First-principles data

compound, symmetry, system, theory, result
Ag2CdSiTe2Se2, C2, -, r2SCAN+rVV10 and r2SCAN, longitudinal e_max 0.24 C/m2; maximum longitudinal piezoelectric strain coefficient 6.7 pC/N; maximum shear piezoelectric charge constant 11.6 pC/N; magnitude of the hydrostatic piezoelectric coefficient dh 0.7 pC/N; maximum g33 over all directions 68.4 mV m/N; max. coupling kt² 0.9 %
CaCuSF, P4/nmm, mobile electrons, HSE06 with spin–orbit coupling, "Seebeck coefficient (1e+18 cm⁻³ doping, 300 K) -366 uV/K; Seebeck coefficient (1e+19 cm⁻³ doping, 300 K) -180 uV/K; Seebeck coefficient (1e+20 cm⁻³ doping, 300 K) -53 uV/K"